## Al2CS(11-20) in R3m, 6.9 Å slab
PBEsol results
remark: doubtful: it includes the strain energy of another functional's geometry
specific surface energy: 1.30 J/m2

## Al4HfZrC5 in R3m, N dopant on a C site (site 4 of 5), 1-in-15 replacement
rev-vdW-DF2 results
remark: doubtful: it includes the strain energy of another functional's geometry
substitution energy E_sub: -3.51 eV

## ilmenite LN, N dopant on an O site, 1-in-24 replacement
PBEsol results
net spin magnetization integrated over the cell: 1 μ_B
largest local magnetic moment (spin contribution): 0.548 μ_B

## ZrSiC2(10-10) in P63mc, 5.7 Å slab
PET-OMat-S (machine-learned potential) results
specific surface energy: 1.02 J/m2

## TiSiC2 in P3m1
SevenNet-0 (machine-learned potential) results
volume per atom: 11.7 A^3/atom

## ScGaS3 in P3m1, sheet, 1 layer
PBE+D3(BJ) results
energy of cleavage: 0.45 J/m2

## CsCl-type AlIr, neutral vacancy on the Al sublattice, 32 atoms/cell
PBEsol results
remark: doubtful
near-Fermi-level density of states (DOS, window half-width ≈ 0.4 eV): 0.135 states/eV per atom

## orthorhombic SrCuO2
PBE results
near-Fermi-level density of states (DOS, window half-width ≈ 0.4 eV): 0.168 states/eV per atom

## corundum-type indium(III) oxide in R-3c
revPBE results
remark: doubtful: it includes the strain energy of another functional's geometry
ΔEf: -1.36 eV/atom
experimental value: formation enthalpy = -925.92 kJ/mol (α, 298 K)

## LiGe in I41/a, (110) surface, 7.0 Å film
PET-OMAD-S (machine-learned potential) results
specific surface energy: 0.49 J/m2

## hafnia (HfO2) in P42/nmc, (100) slab, 5.3 Å slab
PBEsol results
calculated E_gap: 2.47 eV
experimental value: bulk HfO2 (monoclinic, P21/c): band gap = 5.7 eV

## C54 titanium disilicide in Fddd
PBEsol results
near-Fermi-level density of states (DOS, window half-width ≈ 0.2 eV): 0.358 states/eV per atom

## InAlPAs in R3m, Si substituting for P (next to 1 Al and 3 In), 1 in 8
LDA results
remark: doubtful
net spin magnetization integrated over the cell: 0.385 μ_B
largest local magnetic moment (spin contribution): 0.094 μ_B

## Rb2Mg8YLuSb8 in C2/m
PBEsol results
ΔEf: -0.54 eV/atom

## EuGaAl2As(11-20) in P3m1, 8.5 Å slab
MACE-MPA-0 (machine-learned potential) results
specific surface energy: 0.66 J/m2

## ordered GeS0.5Te0.5 in Cm, I dopant on a S site, at -2% equibiaxial strain parallel to the (100) plane ({0001} in the hexagonal setting), 1 of every 9 replaced
PBEsol results
unit-cell edge length a: 7.457 angstrom
length of lattice vector b: 3.902 angstrom
lattice constant c: 6.664 angstrom
avg. dopant–NN distance (3 neighbors): 2.946 angstrom
ΔV_atom/V_atom: 2.941 %